Simulation summary

r2SCAN+rVV10 gives Ga2 Hg1 Se2 (R-3m) a V/N of 26.4 Å3/atom. HSE06 hybrid DFT predicts that Cr3 Gd2 O12 (C2/c) has a calculated E_gap of 3.53 eV. HSE06 hybrid DFT gives O32 Ti13 Zn6 (R3) an energy above the convex hull of competing phases of 30 meV per atom. r2SCANh predicts that Hf2 N2 Po1 (P42/nmc) has a V/N of 19.7 Å3/atom.